crystal, symmetry, case, theory, remark, result
YNiSi3, Cmmm, "r2SCAN structure, axes a < c < b", r2SCAN + Boltzmann transport with a constant relaxation time, this method missed its lab check on Hall coefficients for a constant mean free path; a component's sign depends on the scattering that is assumed; so anisotropic that a polycrystal's value can lie far from the mean, "normal Hall coefficient at 295 K (low field along a, negative for n-type conduction) 1.09 ×10⁻¹⁰ m³/C; low-field ordinary Hall constant at 295 K for a field applied along the b direction (positive if hole-like) 2.97 ×10⁻¹⁰ m³/C; low-field ordinary Hall coeff. (295 K, B ∥ c, n-type negative) 0.030 ×10⁻¹⁰ m³/C; low-field ordinary Hall constant at 295 K, averaged over field directions (positive if hole-like) 1.36 ×10⁻¹⁰ m³/C"
amorphous In-Ga-Zn oxide (In:Ga:Zn = 1:3:2), -, "Ga atom (bonded to 4 O; 3.60 Å from the defect) at interstitial H (charge -1; as H on metal; nearest metals Zn at 1.7 Å, Zn at 2.1 Å, Ga at 2.5 Å, In at 3.2 Å and Zn at 3.4 Å)", r²SCAN, such values missed their lab check; a learned potential made the glass; usually not the lowest form at this charge, ⁷¹Ga C_Q -22.7 MHz; electric field gradient asymmetry parameter 0.55
reaction Al(CH3CH(CH2)CH3)(Cp)* → Al(CH3CH(CH2)CH3)* + (Cp)* on Al-terminated γ-TiAl(110), -, -, harmonic transition-state theory on RPBE//rev-vdW-DF2, "no saddle, as the path falls straight to the products", "200 °C forward rate constant, log10(k/s⁻¹) 11.3; 300 °C forward rate constant, log10(k/s⁻¹) 11.5; 400 °C forward rate constant, log10(k/s⁻¹) 11.6; log10(k_rev/s⁻¹) at 300 °C, per site at unit coverages 6.8"
the reaction H2* → 2 H* on Si-terminated CoSi2(111) precovered with 13.5 Si per nm², -, 1.12 nm² cell, optB88-vdW//rev-vdW-DF2, the same calculation in rev-vdW-DF2 missed its lab check on clean surfaces' barriers; the saddle has no imaginary mode on a rigid slab; the clean surface was searched harder than the layer; the clean surface's value is doubtful, difference in gas-referenced transition-state energy between the covered and clean surfaces (covered − clean) 0.13 eV
gaseous CoCl2(py), -, name: dichloro(pyridine)cobalt, ωB97M-V//ωB97X-D3(BJ), not checked against measurements, ionization energy (adiabatic) 8.91 eV; vertical electron affinity (VEA) 1.30 eV; adiabatic electron affinity 1.43 eV; vertical detachment energy of the anion 1.55 eV
OsSi, Pm-3m, Os-Si divacancy, r2SCAN + transition-state theory with r2SCAN vibrations, this method missed its lab check on diffusion in compounds; a lower path may exist; uses lower magnetic states in which it wasn't relaxed, log10 of the defect diffusion coefficient in cm²/s at 300 °C -27.0
P_Ti in a-TiN, -, site average, RPBE on r2SCAN geometries, not checked against measurements; a learned potential made the glass; some hops don't start from their lowest state; sites were chosen for an easy hop of the host's atom, migration barrier into a neighboring Ti vacancy 0.83 eV
gas-phase reaction Hf(OiPr)4 + HF → HfF(OiPr)3 + iPrOH, -, -, PBE0-D3(BJ), not checked against measurements, 298 K reaction enthalpy -45.8 kJ/mol; entropy change of the reaction at 298 K and 1 bar 21 J/(mol K)
the reaction BN(CH3)2* → N(CH3)2* + B* on Mo(111), -, -, r2SCAN+rVV10//rev-vdW-DF2, the same calculation in rev-vdW-DF2 missed its lab check, "ETS − EIS, with the adsorbed reactant as initial state 1.11 eV"
an isolated pair of neutral Ta and Re atoms, -, "lowest electronic state found, relative to the separate atoms", scalar-relativistic LDA, "not checked against measurements; lacks spin-orbit coupling, which matters here", two-body interaction energy at 1.8 Å separation -5.455 eV; two-body interaction energy at 2 Å separation -7.014 eV
Ta2Te3, C2/m, "relaxed using the r2SCAN functional, b the shortest axis and a the longest", r2SCAN with spin–orbit coupling + Boltzmann transport with a constant mean free path, "not checked against measurements; without dispersion, so weakly bound layers or chains may lie too far apart", "orbital MR (B ⊥ I, Bλ = 100 T nm, three-axis average) 1.3 %; orbital MR (B ⊥ I, Bλ = 1000 T nm, three-axis average) 52 %; orbital magnetoresistance with field parallel to current (average of three axes, B times mean free path = 100 T nm) 0.47 %; orbital magnetoresistance with field parallel to current (average of three axes, B times mean free path = 1000 T nm) 16 %"
gas-phase dissociative electron attachment e⁻ + AlCl2(OMe) → AlCl2⁻ + OCH3, -, -, ωB97M-V//ωB97X-D3(BJ), not checked against measurements, thermodynamic energy threshold E_thr at 0 K 2.41 eV